First-principles data

crystal  space group  functional  result
C15 Co<sub>2</sub>Ta  -  r2SCAN  partial DOS of Ta 5d states at E<sub>F</sub> per eV and Ta atom 0.85; partial DOS of Co 3d states at E<sub>F</sub> per eV and Co atom 0.51
V6NiAu  Pm-3  r2SCAN  partial DOS of V 3d states at E<sub>F</sub> per eV and V atom 1.08; partial DOS of Ni 3d states at E<sub>F</sub> per eV and Ni atom 0.60; partial DOS of Au 5d states at E<sub>F</sub> per eV and Au atom 0.17
AlNi<sub>6</sub>Nb  P4/mmm  r2SCAN  partial DOS of Nb 4d states at E<sub>F</sub> per eV and Nb atom 0.14; partial DOS of Ni 3d states at E<sub>F</sub> per eV and Ni atom 0.12; partial DOS of Al 3p states at E<sub>F</sub> per eV and Al atom 0.22
NiFe<sub>3</sub>As<sub>4</sub>  Pm  r2SCAN  partial DOS of Fe 3d states at E<sub>F</sub> per eV and Fe atom 0.32; partial DOS of Ni 3d states at E<sub>F</sub> per eV and Ni atom 0.24; partial DOS of As 4s states at E<sub>F</sub> per eV and As atom 0.028; partial DOS of As 4p states at E<sub>F</sub> per eV and As atom 0.11
ZnRuNi<sub>2</sub>C  P4/mmm  r2SCAN  partial DOS of Ni 3d states at E<sub>F</sub> per eV and Ni atom 0.23; partial DOS of Ru 4d states at E<sub>F</sub> per eV and Ru atom 0.20; partial DOS of Zn 3d states at E<sub>F</sub> per eV and Zn atom 0.002; partial DOS of C 2p states at E<sub>F</sub> per eV and C atom 0.051
RhGaCuS<sub>4</sub>  P4<sub>1</sub>22  r2SCAN  partial DOS of Cu 3d states at E<sub>F</sub> per eV and Cu atom 1.17; partial DOS of Ga 4s states at E<sub>F</sub> per eV and Ga atom 0.017; partial DOS of Ga 4p states at E<sub>F</sub> per eV and Ga atom 0.11; partial DOS of Rh 4d states at E<sub>F</sub> per eV and Rh atom 1.09; partial DOS of S 3p states at E<sub>F</sub> per eV and S atom 0.90
Sn<sub>2</sub>Ga<sub>2</sub>In<sub>3</sub>  C2/m  r2SCAN  partial DOS of In 5s states at E<sub>F</sub> per eV and In atom 0.12; partial DOS of In 5p states at E<sub>F</sub> per eV and In atom 0.28; partial DOS of Ga 4s states at E<sub>F</sub> per eV and Ga atom 0.080; partial DOS of Ga 4p states at E<sub>F</sub> per eV and Ga atom 0.23; partial DOS of Sn 5s states at E<sub>F</sub> per eV and Sn atom 0.062; partial DOS of Sn 5p states at E<sub>F</sub> per eV and Sn atom 0.39
Mg<sub>2</sub>Ca<sub>2</sub>Ba  P4/mbm  r2SCAN  partial DOS of Ba 5d states at E<sub>F</sub> per eV and Ba atom 1.10; partial DOS of Ca 3d states at E<sub>F</sub> per eV and Ca atom 0.89
Mg12PdIn3  P4/mmm  r2SCAN  partial DOS of Pd 4d states at E<sub>F</sub> per eV and Pd atom 0.12; partial DOS of In 5s states at E<sub>F</sub> per eV and In atom 0.057; partial DOS of In 5p states at E<sub>F</sub> per eV and In atom 0.68
Ba3Sc2Cr2As2O5  I4/mmm  r2SCAN  partial DOS of Ba 5d states at E<sub>F</sub> per eV and Ba atom 0.11; partial DOS of Sc 3d states at E<sub>F</sub> per eV and Sc atom 0.020; partial DOS of Cr 3d states at E<sub>F</sub> per eV and Cr atom 1.23; partial DOS of As 4s states at E<sub>F</sub> per eV and As atom 0.024; partial DOS of As 4p states at E<sub>F</sub> per eV and As atom 0.65; partial DOS of O 2p states at E<sub>F</sub> per eV and O atom 0.018
PdMnZr<sub>4</sub>  P4/mcc  r2SCAN  partial DOS of Zr 4d states at E<sub>F</sub> per eV and Zr atom 1.02; partial DOS of Mn 3d states at E<sub>F</sub> per eV and Mn atom 0.36; partial DOS of Pd 4d states at E<sub>F</sub> per eV and Pd atom 0.14
CuCo<sub>2</sub>La<sub>5</sub>  I4/mcm  r2SCAN  partial DOS of La 5d states at E<sub>F</sub> per eV and La atom 0.96; partial DOS of La 4f states at E<sub>F</sub> per eV and La atom 0.10; partial DOS of Co 3d states at E<sub>F</sub> per eV and Co atom 0.52; partial DOS of Cu 3d states at E<sub>F</sub> per eV and Cu atom 0.074
InPtNiMn  F-43m  r2SCAN  partial DOS of Mn 3d states at E<sub>F</sub> per eV and Mn atom 0.26; partial DOS of Ni 3d states at E<sub>F</sub> per eV and Ni atom 1.12; partial DOS of Pt 5d states at E<sub>F</sub> per eV and Pt atom 0.37; partial DOS of In 5s states at E<sub>F</sub> per eV and In atom 0.066; partial DOS of In 5p states at E<sub>F</sub> per eV and In atom 0.38
TiIrPtZn  I-4m2  r2SCAN  partial DOS of Ti 3d states at E<sub>F</sub> per eV and Ti atom 0.55; partial DOS of Ir 5d states at E<sub>F</sub> per eV and Ir atom 0.21; partial DOS of Pt 5d states at E<sub>F</sub> per eV and Pt atom 0.13; partial DOS of Zn 3d states at E<sub>F</sub> per eV and Zn atom 0.010
Bi<sub>4</sub>La<sub>8</sub>AsTe<sub>3</sub>  R-3m  r²SCAN+rVV10  partial DOS of La 5d states at E<sub>F</sub> per eV and La atom 0.62; partial DOS of La 4f states at E<sub>F</sub> per eV and La atom 0.11; partial DOS of Bi 6s states at E<sub>F</sub> per eV and Bi atom 0.002; partial DOS of Bi 6p states at E<sub>F</sub> per eV and Bi atom 0.10; partial DOS of As 4s states at E<sub>F</sub> per eV and As atom 0.002; partial DOS of As 4p states at E<sub>F</sub> per eV and As atom 0.070
Sn<sub>2</sub>InAg<sub>5</sub>  I4/mmm  r2SCAN  partial DOS of Ag 4d states at E<sub>F</sub> per eV and Ag atom 0.051; partial DOS of In 5s states at E<sub>F</sub> per eV and In atom 0.16; partial DOS of In 5p states at E<sub>F</sub> per eV and In atom 0.30; partial DOS of Sn 5s states at E<sub>F</sub> per eV and Sn atom 0.085; partial DOS of Sn 5p states at E<sub>F</sub> per eV and Sn atom 0.49
SnMgSc<sub>6</sub>  P4/mmm  r2SCAN  partial DOS of Sc 3d states at E<sub>F</sub> per eV and Sc atom 0.84; partial DOS of Sn 5s states at E<sub>F</sub> per eV and Sn atom 0.009; partial DOS of Sn 5p states at E<sub>F</sub> per eV and Sn atom 0.13
Y5Sc4Pt4  I4/m  r2SCAN  partial DOS of Y 4d states at E<sub>F</sub> per eV and Y atom 1.12; partial DOS of Sc 3d states at E<sub>F</sub> per eV and Sc atom 0.98; partial DOS of Pt 5d states at E<sub>F</sub> per eV and Pt atom 0.11
Ga<sub>4</sub>Au<sub>3</sub>Ca  P4/mmm  r2SCAN  partial DOS of Ca 3d states at E<sub>F</sub> per eV and Ca atom 0.29; partial DOS of Au 5d states at E<sub>F</sub> per eV and Au atom 0.085; partial DOS of Ga 4s states at E<sub>F</sub> per eV and Ga atom 0.076; partial DOS of Ga 4p states at E<sub>F</sub> per eV and Ga atom 0.35
Ga<sub>3</sub>Ru<sub>2</sub>La  P6/mmm  r2SCAN  partial DOS of La 5d states at E<sub>F</sub> per eV and La atom 0.90; partial DOS of La 4f states at E<sub>F</sub> per eV and La atom 0.11; partial DOS of Ru 4d states at E<sub>F</sub> per eV and Ru atom 1.32; partial DOS of Ga 4s states at E<sub>F</sub> per eV and Ga atom 0.025; partial DOS of Ga 4p states at E<sub>F</sub> per eV and Ga atom 0.31
Ti2TaAu  P4/mmm  r2SCAN  partial DOS of Ti 3d states at E<sub>F</sub> per eV and Ti atom 1.06; partial DOS of Ta 5d states at E<sub>F</sub> per eV and Ta atom 0.75; partial DOS of Au 5d states at E<sub>F</sub> per eV and Au atom 0.15
Mn<sub>3</sub>TlS<sub>5</sub>  P-1  r2SCAN  partial DOS of Tl 6s states at E<sub>F</sub> per eV and Tl atom 0.011; partial DOS of Tl 6p states at E<sub>F</sub> per eV and Tl atom 0.045; partial DOS of Mn 3d states at E<sub>F</sub> per eV and Mn atom 0.13; partial DOS of S 3p states at E<sub>F</sub> per eV and S atom 0.12
Zr<sub>2</sub>YSi<sub>2</sub>  P4/mbm  r2SCAN  partial DOS of Y 4d states at E<sub>F</sub> per eV and Y atom 1.18; partial DOS of Zr 4d states at E<sub>F</sub> per eV and Zr atom 1.15; partial DOS of Si 3p states at E<sub>F</sub> per eV and Si atom 0.20
SnIn<sub>2</sub>Pd<sub>2</sub>RhLa<sub>3</sub>  Amm2  r2SCAN  partial DOS of La 5d states at E<sub>F</sub> per eV and La atom 0.83; partial DOS of La 4f states at E<sub>F</sub> per eV and La atom 0.12; partial DOS of Rh 4d states at E<sub>F</sub> per eV and Rh atom 0.57; partial DOS of Pd 4d states at E<sub>F</sub> per eV and Pd atom 0.14; partial DOS of In 5s states at E<sub>F</sub> per eV and In atom 0.030; partial DOS of In 5p states at E<sub>F</sub> per eV and In atom 0.70